{"formula": "the gas-phase dissociative electron attachment e⁻ + SiMe2(OSiMe3) → SiMe(OSiMe3)⁻ + CH3", "xc": "PBE0-D3(BJ)//ωB97X-D3(BJ)", "remark": "not checked against measurements", "thermochemical threshold E_th(0 K) [eV]": 2.13}
{"formula": "bare NiSi(010), in the setting Pnma, whose b is the shortest axis", "case": "Cl atom (bonded to Si of the surface) of reacted GaCl3 (split into Cl2Ga (on Ni and Si) and Cl (on Si)), coverage 0.89 per nm²", "xc": "PBEsol ΔSCF on r2SCAN+rVV10 geometries", "remark": "its lab check passed, but had no case like this; the thin slab distorts; the surface is metastable, as it has a lower form; other products may be lower", "chlorine 2p3/2 electron binding energy below the Fermi level after calibration against a single experimental peak [eV]": 198.49}
{"formula": "a-Al2O3 slab with 7.2 surface OH per nm²", "case": "reaction WCl5 → WCl4* + Cl*, 1.11 nm² surface unit cell, gas-phase pressure of 10 Pa", "xc": "transition-state theory on optB88-vdW//r2SCAN+rVV10", "remark": "r2SCAN+rVV10 missed its lab check on sticking probabilities; a higher saddle may lie on the way; an unconfirmed saddle; includes a surface proton's move; one patch of a glass that a learned potential made; other bonds change too; the adsorbed molecule has a nearly broken bond; the slab has a lower form; with estimated vibrations", "log10 k_fwd (k_fwd in s⁻¹, adsorbed reactant) at 250 °C": 8.2}
{"formula": "fluorite CoSi2 Σ11 (113)[1-10] STGB containing Ag substituted for Si", "case": "solute concentration per unit boundary area: 2.13 nm⁻²", "xc": "PBEsol + Landauer transport", "remark": "the same calculation in r2SCAN missed its lab check on pure metals' clean boundaries; may not be converged", "solute-induced increase in specific grain boundary resistance [fΩ m²]": -0.11, "resistance–area product (RA) [fΩ m²]": 1.77, "average probability of electron reflection [%]": 58.8, "conductance per area from the Landauer formula [×10¹⁵ S/m²]": 0.3333}